DFT results

According to optB88-vdW//rev-vdW-DF2, the surface reaction SiF<sub>2</sub>_ads → SiF_ads + F_ads on Mo(110) with 14.3 × 10¹⁴ cm⁻² of preadsorbed Si (cell cross-section 1.12 nm^2) (remark: not checked against measurements) has a reaction energy relative to isolated adsorbed species, without coadsorbate interactions of 0.12 eV. According to RPBE//rev-vdW-DF2, the elementary step cyclo[CH<sub>2</sub>CH<sub>2</sub>CH<sub>2</sub>CH<sub>2</sub>CH<sub>2</sub>CH]* → cyclo[CH<sub>2</sub>CH<sub>2</sub>CH<sub>2</sub>CH<sub>2</sub>CHCH]* + H* on the Ru(10-15) surface (remark: not checked against measurements) has a reaction energy relative to isolated adsorbed species, without coadsorbate interactions of -0.60 eV.